Computed values

Crystal & Case & Theory & Remark & eQV_zz/h (⁶⁷Zn) [MHz] & Asymmetry of the EFG tensor & net unpaired spin inside the atomic Voronoi polyhedron [electrons] & Spin-up minus spin-down s occupation in the atom's PAW sphere [electrons] & p-orbital spin population in the atom's PAW sphere [electrons] \\
\hline
wurtzite ZnO & arsenic atom occupying a zinc lattice site (As_Zn), charge +2, spin 1/2, about C3v symmetry, nucleus: Zn with 4 O at 1.96 to 2.03 Å, 5.13 Å from the atom with the most spin & HSE06 & this charge is never the stable one & 10.5 & 0.00 & 0.002 & 0.001 & 0.001 \\